monoclinic PdAu5Al6 [C2/m] by PBEsol => average Au-site bond length (8 nearest neighbors) 2.734 Å